Calculated properties

Compound	Method	Remark	Thermochemical threshold energy at 0 K [eV]
the gas-phase dissociative electron attachment e⁻ + WCl(NH2) → W(NH2)⁻ + Cl	B2GP-PLYP-D3(BJ)//ωB97X-D3(BJ)	not checked against measurements; a ground state's spin is unsure	4.16
e + PO2H → H + PO2+ + 2e (dissociative ionization, gas phase)	ωB97M-V//ωB97X-D3(BJ)	not checked against measurements	14.22
gas-phase ion-pair formation e⁻ + Ni(EtCp)2 → Ni(EtCp)⁺ + EtCp⁻ + e⁻	ωB97M-V//ωB97X-D3(BJ)	not checked against measurements; a ground state's spin is unsure	8.46
e + OsO3 → O + OsO2+ + 2e (dissociative ionization, gas phase)	PBE0-D3(BJ)//ωB97X-D3(BJ)	not checked against measurements	15.96